DFT results

[HSE] monoclinic MgHg2S3 in No. 9, +3.6% uniaxial strain parallel to [010]: distance from Hg to its farthest first-shell neighbor = 2.575 angstrom, mean strain normal to the load axis = -1.276 %
[r²SCAN] monoclinic Ag2HgGeS3Te in No. 8, (001) biaxial strain, ε = +1.5%: distance from Hg to its farthest first-shell neighbor = 2.763 angstrom, out-of-plane strain ε_⊥ for the (001) orientation = -1.980 %
[r²SCAN+D3(BJ)] monoclinic HgSbP in No. 8, -1.6% uniaxial strain parallel to [010]: distance from Hg to its farthest first-shell neighbor = 3.770 angstrom, mean strain normal to the load axis = 0.757 %
[r²SCAN] orthorhombic ordered Hg0.8Cd0.2Se0.4Te0.6 in No. 44, (010) biaxial strain, ε = +0.5%: distance from Hg to its farthest first-shell neighbor = 2.839 angstrom, out-of-plane strain ε_⊥ for the (010) orientation = -0.493 %
[HSE] monoclinic ordered Cd0.5Hg0.25Zn0.25Se in No. 8, (001) biaxial strain, ε = +0.8%: distance from Hg to its farthest first-shell neighbor = 2.677 angstrom, out-of-plane strain ε_⊥ for the (001) orientation = -0.922 %
[r²SCAN] orthorhombic ordered Cd0.6Hg0.4S0.8Te0.2 in No. 44, (100) biaxial strain, ε = -3%: distance from Hg to its farthest first-shell neighbor = 2.767 angstrom, out-of-plane strain ε_⊥ for the (100) orientation = 3.126 %
[HSE] monoclinic ordered Hg0.5Zn0.5Se0.5S0.5 in No. 9, -1.2% uniaxial strain parallel to [010]: distance from Hg to its farthest first-shell neighbor = 2.656 angstrom, mean strain normal to the load axis = 0.391 %
[r²SCAN] HgGaAlS3Se in P1, -1% biaxial strain in the (010) plane: distance from Hg to its farthest first-shell neighbor = 2.635 angstrom, out-of-plane strain ε_⊥ for the (010) orientation = 0.865 %
[r²SCAN] HgCd3O4 in Pmmm, -1.5% uniaxial strain along [010]: distance from Hg to its farthest first-shell neighbor = 2.453 angstrom, mean strain normal to the load axis = 0.628 %
[r²SCAN] Pt3Au6ZnHg2 in Cmm2, +2% biaxial strain in the (100) plane: distance from Hg to its farthest first-shell neighbor = 3.097 angstrom, out-of-plane strain ε_⊥ for the (100) orientation = -2.985 %